Relaxed structures from a DFT study of SiH3N(C(CH3)(NCH3))(CH3) adsorbed on Co/Si-terminated CoSi2(110)

They can include metastable forms and reference structures, such as a clean host or a free molecule. Learned potentials proposed many of the starting structures, and made any amorphous part.

A slab (C4Co30H12N2Si61), relaxed in rev-vdW-DF2 with the first 54 atoms held:
109
Lattice="11.3475 0 0 -3.7825 10.6985 0 0 0 25" pbc="T T F"
Co 0 0 6
Si 6.935 0.446 6
Si 9.456 1.337 6
Co 5.043 1.783 6
Si 0.63 2.229 6
Si 3.152 3.12 6
Co -1.261 3.566 6
Si 5.674 4.012 6
Si 8.195 4.904 6
Co 3.783 5.349 6
Si -0.63 5.795 6
Si 1.891 6.687 6
Co -2.522 7.132 6
Si 4.413 7.578 6
Si 6.935 8.47 6
Co 2.522 8.915 6
Si -1.891 9.361 6
Si 0.63 10.253 6
Si 1.261 0.446 7.891
Co 8.195 0.892 7.891
Si 3.783 1.337 7.891
Si 6.304 2.229 7.891
Co 1.891 2.675 7.891
Si 8.826 3.12 7.891
Si 0 4.012 7.891
Co 6.935 4.458 7.891
Si 2.522 4.904 7.891
Si 5.043 5.795 7.891
Co 0.63 6.241 7.891
Si 7.565 6.687 7.891
Si -1.261 7.578 7.891
Co 5.674 8.024 7.891
Si 1.261 8.47 7.891
Si 3.782 9.361 7.891
Co -0.63 9.807 7.891
Si 6.304 10.253 7.891
Co 0 0 9.783
Si 6.935 0.446 9.783
Si 9.456 1.337 9.783
Co 5.043 1.783 9.783
Si 0.63 2.229 9.783
Si 3.152 3.12 9.783
Co -1.261 3.566 9.783
Si 5.674 4.012 9.783
Si 8.195 4.904 9.783
Co 3.783 5.349 9.783
Si -0.63 5.795 9.783
Si 1.891 6.687 9.783
Co -2.522 7.132 9.783
Si 4.413 7.578 9.783
Si 6.935 8.47 9.783
Co 2.522 8.915 9.783
Si -1.891 9.361 9.783
Si 0.63 10.253 9.783
Co 1.887 2.675 11.608
Co 6.934 4.453 11.598
Co 0.63 6.234 11.611
Co -0.618 9.825 11.613
Si 1.272 0.451 11.68
Si 8.82 3.15 11.689
Si -0.001 4.011 11.69
Si 2.529 4.9 11.69
Si 5.035 5.784 11.686
Si 7.595 6.671 11.705
Si -1.258 7.584 11.692
Co 5.691 8.008 11.655
Si 1.245 8.456 11.651
Si 3.795 9.338 11.679
Si 6.309 10.237 11.684
Co 8.153 0.888 11.799
Si 3.802 1.367 11.754
Si 6.253 2.236 11.767
Si 9.644 1.424 13.39
Co 0.055 0.005 13.534
Si 5.751 4.09 13.504
Si 4.367 7.545 13.51
Si 6.995 8.476 13.5
Co 2.485 8.863 13.482
Si 0.587 10.236 13.532
Si 6.777 0.396 13.625
Si 0.683 2.279 13.607
Si 3.002 3.12 13.57
Co -1.255 3.628 13.556
Si 8.137 4.879 13.578
Co 3.787 5.299 13.559
Si -0.532 5.844 13.565
Si 1.872 6.63 13.561
Co -2.482 7.106 13.569
Si -1.822 9.352 13.566
Co 4.974 1.867 13.72
H 4.806 9.794 15.399
N 7.297 0.734 15.463
N 5.384 2.012 15.907
H 9.357 0.563 16.044
C 4.642 10.676 16.033
H 2.882 0.962 16.138
C 6.721 1.661 16.195
H 5.499 4.13 16.174
H 3.871 3.437 16.259
H 1.061 10.057 16.268
Si 4.273 0.691 16.567
C 4.917 3.276 16.551
H 4.395 10.336 17.05
H 7.437 3.407 17.165
C 7.417 2.32 17.342
H 8.45 1.977 17.437
H 4.986 3.222 17.648
H 4.385 0.922 18.052
H 6.887 2.151 18.293

A slab (C4Co30H12N2Si61), relaxed in rev-vdW-DF2 with the first 54 atoms held:
109
Lattice="11.3475 0 0 -3.7825 10.6985 0 0 0 25" pbc="T T F"
Co 0 0 6
Si 6.935 0.446 6
Si 9.456 1.337 6
Co 5.043 1.783 6
Si 0.63 2.229 6
Si 3.152 3.12 6
Co -1.261 3.566 6
Si 5.674 4.012 6
Si 8.195 4.904 6
Co 3.783 5.349 6
Si -0.63 5.795 6
Si 1.891 6.687 6
Co -2.522 7.132 6
Si 4.413 7.578 6
Si 6.935 8.47 6
Co 2.522 8.915 6
Si -1.891 9.361 6
Si 0.63 10.253 6
Si 1.261 0.446 7.891
Co 8.195 0.892 7.891
Si 3.783 1.337 7.891
Si 6.304 2.229 7.891
Co 1.891 2.675 7.891
Si 8.826 3.12 7.891
Si 0 4.012 7.891
Co 6.935 4.458 7.891
Si 2.522 4.904 7.891
Si 5.043 5.795 7.891
Co 0.63 6.241 7.891
Si 7.565 6.687 7.891
Si -1.261 7.578 7.891
Co 5.674 8.024 7.891
Si 1.261 8.47 7.891
Si 3.782 9.361 7.891
Co -0.63 9.807 7.891
Si 6.304 10.253 7.891
Co 0 0 9.783
Si 6.935 0.446 9.783
Si 9.456 1.337 9.783
Co 5.043 1.783 9.783
Si 0.63 2.229 9.783
Si 3.152 3.12 9.783
Co -1.261 3.566 9.783
Si 5.674 4.012 9.783
Si 8.195 4.904 9.783
Co 3.783 5.349 9.783
Si -0.63 5.795 9.783
Si 1.891 6.687 9.783
Co -2.522 7.132 9.783
Si 4.413 7.578 9.783
Si 6.935 8.47 9.783
Co 2.522 8.915 9.783
Si -1.891 9.361 9.783
Si 0.63 10.253 9.783
Co 1.879 2.656 11.613
Co 0.63 6.247 11.611
Co 5.674 8.028 11.598
Co -0.626 9.807 11.608
Si 3.772 1.332 11.68
Si 6.299 2.244 11.684
Si 8.814 3.143 11.679
Si 0.016 4.026 11.652
Co 6.918 4.474 11.655
Si 2.518 4.897 11.692
Si 5.013 5.811 11.705
Si 7.573 6.697 11.686
Si -1.268 7.582 11.69
Si 1.262 8.47 11.69
Si 3.788 9.331 11.688
Si 1.241 0.416 11.754
Co 8.238 0.895 11.799
Si 6.355 10.246 11.768
Si 6.747 0.359 13.39
Co 4.988 1.778 13.534
Si 0.674 2.244 13.532
Co -1.225 3.618 13.482
Si 5.614 4.006 13.5
Si 8.241 4.936 13.511
Si 6.857 8.391 13.504
Si 9.614 1.386 13.626
Si 3.083 3.129 13.566
Co 3.743 5.375 13.57
Si -0.612 5.851 13.561
Si 1.793 6.637 13.565
Co -2.526 7.182 13.56
Si 4.471 7.602 13.578
Co 2.516 8.853 13.555
Si -1.74 9.362 13.57
Si 0.578 10.203 13.607
Co -3.711 10.614 13.719
H 7.804 2.683 15.409
N 9.093 1.042 15.463
N 7.225 10.467 15.909
H 7.032 1.212 16.041
C 7.966 1.796 16.036
H 2.157 0.825 16.145
C 9.669 0.111 16.192
H 7.123 8.347 16.171
H 0.191 2.424 16.268
H -2.602 9.05 16.264
Si 0.764 1.093 16.571
C 7.697 9.204 16.552
H 8.21 2.127 17.057
H 5.179 9.052 17.148
C 5.184 10.139 17.328
H 4.146 10.469 17.412
H 7.623 9.255 17.649
H 0.648 0.864 18.056
H 5.701 10.31 18.286

A slab (C4Co30H12N2Si61), relaxed in rev-vdW-DF2 with the first 54 atoms held:
109
Lattice="11.3475 0 0 -3.7825 10.6985 0 0 0 25" pbc="T T F"
Co 0 0 6
Si 6.935 0.446 6
Si 9.456 1.337 6
Co 5.043 1.783 6
Si 0.63 2.229 6
Si 3.152 3.12 6
Co -1.261 3.566 6
Si 5.674 4.012 6
Si 8.195 4.904 6
Co 3.783 5.349 6
Si -0.63 5.795 6
Si 1.891 6.687 6
Co -2.522 7.132 6
Si 4.413 7.578 6
Si 6.935 8.47 6
Co 2.522 8.915 6
Si -1.891 9.361 6
Si 0.63 10.253 6
Si 1.261 0.446 7.891
Co 8.195 0.892 7.891
Si 3.783 1.337 7.891
Si 6.304 2.229 7.891
Co 1.891 2.675 7.891
Si 8.826 3.12 7.891
Si 0 4.012 7.891
Co 6.935 4.458 7.891
Si 2.522 4.904 7.891
Si 5.043 5.795 7.891
Co 0.63 6.241 7.891
Si 7.565 6.687 7.891
Si -1.261 7.578 7.891
Co 5.674 8.024 7.891
Si 1.261 8.47 7.891
Si 3.782 9.361 7.891
Co -0.63 9.807 7.891
Si 6.304 10.253 7.891
Co 0 0 9.783
Si 6.935 0.446 9.783
Si 9.456 1.337 9.783
Co 5.043 1.783 9.783
Si 0.63 2.229 9.783
Si 3.152 3.12 9.783
Co -1.261 3.566 9.783
Si 5.674 4.012 9.783
Si 8.195 4.904 9.783
Co 3.783 5.349 9.783
Si -0.63 5.795 9.783
Si 1.891 6.687 9.783
Co -2.522 7.132 9.783
Si 4.413 7.578 9.783
Si 6.935 8.47 9.783
Co 2.522 8.915 9.783
Si -1.891 9.361 9.783
Si 0.63 10.253 9.783
Co 8.204 0.905 11.603
Co 6.946 4.457 11.621
Co 5.66 8.018 11.616
Co -0.604 9.797 11.636
Si 6.29 10.233 11.635
Si 1.27 0.424 11.683
Si 3.799 1.322 11.694
Si 6.321 2.238 11.69
Si 8.841 3.133 11.705
Si -0.027 4.013 11.693
Si 2.525 4.922 11.693
Si 5.059 5.79 11.683
Co 0.622 6.228 11.665
Si 7.57 6.689 11.689
Si -1.276 7.593 11.668
Si 1.289 8.464 11.71
Si 3.775 9.375 11.7
Co 1.847 2.66 11.845
Si 3.358 3.196 13.384
Si 9.441 1.308 13.501
Co 5.118 1.781 13.547
Co 3.827 5.392 13.549
Si -0.655 5.84 13.513
Si 1.913 6.705 13.534
Si 6.895 8.414 13.548
Si -1.9 9.357 13.515
Si 0.642 10.265 13.518
Co 7.529 10.627 13.467
Si 7.06 0.466 13.59
Si 5.775 4.056 13.619
Si 8.129 4.929 13.58
Co 8.823 7.13 13.555
Si 4.469 7.629 13.562
Co 2.544 8.941 13.581
Si 0.521 2.154 13.747
Co 10.047 3.568 13.666
H -0.316 4.485 14.517
N 0.92 1.995 15.626
H 3.007 1.458 15.736
Si 9.413 3.027 15.755
H 2.616 3.196 15.862
C 2.28 2.185 16.141
H 7.995 2.788 16.167
C 0.111 1.217 16.394
N 10.147 1.441 16.42
H 5.564 10.174 16.512
H -1.369 3.985 16.772
H 8.228 0.79 16.94
H 7.711 9.854 16.929
C 9.262 0.443 17.033
H -2.041 10.621 16.968
C 0.683 0.079 17.193
H 2.287 2.135 17.24
H 9.497 0.307 18.1
H 0.556 0.234 18.276

A slab (C4Co30H12N2Si61), relaxed in rev-vdW-DF2 with the first 54 atoms held:
109
Lattice="11.3475 0 0 -3.7825 10.6985 0 0 0 25" pbc="T T F"
Co 0 0 6
Si 6.935 0.446 6
Si 9.456 1.337 6
Co 5.043 1.783 6
Si 0.63 2.229 6
Si 3.152 3.12 6
Co -1.261 3.566 6
Si 5.674 4.012 6
Si 8.195 4.904 6
Co 3.783 5.349 6
Si -0.63 5.795 6
Si 1.891 6.687 6
Co -2.522 7.132 6
Si 4.413 7.578 6
Si 6.935 8.47 6
Co 2.522 8.915 6
Si -1.891 9.361 6
Si 0.63 10.253 6
Si 1.261 0.446 7.891
Co 8.195 0.892 7.891
Si 3.783 1.337 7.891
Si 6.304 2.229 7.891
Co 1.891 2.675 7.891
Si 8.826 3.12 7.891
Si 0 4.012 7.891
Co 6.935 4.458 7.891
Si 2.522 4.904 7.891
Si 5.043 5.795 7.891
Co 0.63 6.241 7.891
Si 7.565 6.687 7.891
Si -1.261 7.578 7.891
Co 5.674 8.024 7.891
Si 1.261 8.47 7.891
Si 3.782 9.361 7.891
Co -0.63 9.807 7.891
Si 6.304 10.253 7.891
Co 0 0 9.783
Si 6.935 0.446 9.783
Si 9.456 1.337 9.783
Co 5.043 1.783 9.783
Si 0.63 2.229 9.783
Si 3.152 3.12 9.783
Co -1.261 3.566 9.783
Si 5.674 4.012 9.783
Si 8.195 4.904 9.783
Co 3.783 5.349 9.783
Si -0.63 5.795 9.783
Si 1.891 6.687 9.783
Co -2.522 7.132 9.783
Si 4.413 7.578 9.783
Si 6.935 8.47 9.783
Co 2.522 8.915 9.783
Si -1.891 9.361 9.783
Si 0.63 10.253 9.783
Co 8.215 0.888 11.63
Co 1.886 2.648 11.608
Co 0.633 6.236 11.616
Co -0.658 9.821 11.606
Si 3.792 1.337 11.698
Si 6.303 2.212 11.693
Si 8.838 3.121 11.689
Si -0.001 4.006 11.686
Co 6.934 4.457 11.667
Si 2.517 4.883 11.681
Si 5.038 5.789 11.681
Si 7.582 6.678 11.686
Si -1.258 7.578 11.685
Co 5.683 8.05 11.734
Si 1.24 8.475 11.681
Si 3.758 9.378 11.688
Si 1.209 0.431 11.787
Si 6.35 10.287 11.76
Si 4.262 7.522 13.436
Si 6.95 0.449 13.542
Si 9.413 1.337 13.53
Si 0.706 2.3 13.542
Si 5.627 3.992 13.505
Si 8.249 4.914 13.518
Co 3.754 5.32 13.546
Si -0.585 5.783 13.546
Si 7.058 8.501 13.473
Co 2.474 8.93 13.544
Co 5.045 1.763 13.564
Si 3.103 3.075 13.569
Co -1.244 3.54 13.559
Si 1.825 6.668 13.571
Co -2.49 7.137 13.559
Si -1.797 9.363 13.559
Si 0.555 10.236 13.562
Co 0.011 0.021 13.81
H 5.518 8.872 15.397
N 0.148 0.257 15.935
H 2.151 1.05 15.875
H -1.789 10.023 16.245
H 8.301 2.494 16.338
C 1.537 0.31 16.417
C 10.641 1.062 16.549
N 9.339 0.663 16.621
H -0.858 3.171 16.57
Si 5.318 9.599 16.685
H 7.306 1.121 16.855
C 8.278 1.609 16.991
C -0.338 2.384 17.149
H 0.735 2.581 17.071
H 3.899 9.456 17.12
H 1.582 0.519 17.498
H 6.253 9.062 17.714
H 8.369 1.928 18.042
H -0.662 2.48 18.196

A slab (C4Co30H12N2Si61), relaxed in rev-vdW-DF2 with the first 54 atoms held:
109
Lattice="11.3475 0 0 -3.7825 10.6985 0 0 0 25" pbc="T T F"
Co 0 0 6
Si 6.935 0.446 6
Si 9.456 1.337 6
Co 5.043 1.783 6
Si 0.63 2.229 6
Si 3.152 3.12 6
Co -1.261 3.566 6
Si 5.674 4.012 6
Si 8.195 4.904 6
Co 3.783 5.349 6
Si -0.63 5.795 6
Si 1.891 6.687 6
Co -2.522 7.132 6
Si 4.413 7.578 6
Si 6.935 8.47 6
Co 2.522 8.915 6
Si -1.891 9.361 6
Si 0.63 10.253 6
Si 1.261 0.446 7.891
Co 8.195 0.892 7.891
Si 3.783 1.337 7.891
Si 6.304 2.229 7.891
Co 1.891 2.675 7.891
Si 8.826 3.12 7.891
Si 0 4.012 7.891
Co 6.935 4.458 7.891
Si 2.522 4.904 7.891
Si 5.043 5.795 7.891
Co 0.63 6.241 7.891
Si 7.565 6.687 7.891
Si -1.261 7.578 7.891
Co 5.674 8.024 7.891
Si 1.261 8.47 7.891
Si 3.782 9.361 7.891
Co -0.63 9.807 7.891
Si 6.304 10.253 7.891
Co 0 0 9.783
Si 6.935 0.446 9.783
Si 9.456 1.337 9.783
Co 5.043 1.783 9.783
Si 0.63 2.229 9.783
Si 3.152 3.12 9.783
Co -1.261 3.566 9.783
Si 5.674 4.012 9.783
Si 8.195 4.904 9.783
Co 3.783 5.349 9.783
Si -0.63 5.795 9.783
Si 1.891 6.687 9.783
Co -2.522 7.132 9.783
Si 4.413 7.578 9.783
Si 6.935 8.47 9.783
Co 2.522 8.915 9.783
Si -1.891 9.361 9.783
Si 0.63 10.253 9.783
Co 1.886 2.67 11.608
Co 0.642 6.26 11.607
Co -0.62 9.8 11.603
Si 1.273 0.443 11.681
Co 8.194 0.883 11.665
Si 3.78 1.336 11.681
Si 6.291 2.231 11.676
Si 8.849 3.121 11.692
Si 0.002 4.027 11.685
Co 6.949 4.452 11.66
Si 2.506 4.892 11.656
Si 5.044 5.777 11.68
Si 7.581 6.683 11.692
Si -1.249 7.58 11.685
Si 3.745 9.352 11.736
Si 6.315 10.261 11.687
Co 5.646 8.016 11.798
Si 1.295 8.485 11.759
Si 6.877 0.456 13.448
Si 7.103 8.539 13.439
Si 9.531 1.372 13.485
Si 5.62 3.979 13.481
Si 8.258 4.92 13.489
Co 3.741 5.293 13.499
Si 1.837 6.623 13.542
Si 0.526 10.26 13.548
Co 0.041 0.035 13.55
Co 5.019 1.77 13.552
Si 0.702 2.274 13.565
Si 3.091 3.075 13.559
Co -1.228 3.585 13.561
Si -0.536 5.82 13.58
Co -2.463 7.136 13.554
Si 4.297 7.543 13.596
Si -1.811 9.395 13.591
Co 2.489 8.939 13.727
H 6.486 6.573 15.288
N 4.564 7.382 15.511
N 2.636 8.661 15.898
H 4.782 10.346 15.934
C 5.694 6.602 16.046
H 0.777 7.65 16.152
H 0.689 9.422 16.176
H 6.265 0.621 16.308
H 5.408 5.566 16.272
C 3.537 7.63 16.296
C 1.276 8.56 16.514
Si 3.43 10.197 16.519
H 6.09 7.095 16.948
H 2.374 6.194 17.343
C 3.247 6.844 17.533
H 1.32 8.56 17.615
H 4.086 6.203 17.812
H 3.549 9.943 17.998
H 3 7.493 18.384
